Calculated properties

YCoF5 in C2/c
functional: r2SCAN+U
VB1–VB2 splitting in the spin channel of the VBM: 0.19 eV

BeIn2Se4 in I-4, #82
functional: r2SCAN+rVV10
Bader partial charge averaged over Be sites: 1.63 e
Bader partial charge averaged over In sites: 1.12 e
Bader partial charge averaged over Se sites: -0.97 e

Sc4MgPtCu2 in R-3m, #166
functional: r2SCAN
ε2 at 3 eV excluding the intraband (Drude) term: 8.1
ε2 at 5 eV excluding the intraband (Drude) term: 7.6

Ba2FeTeO6 in I4/mmm
functional: r2SCAN+U
ΔHf: -2.28 eV per atom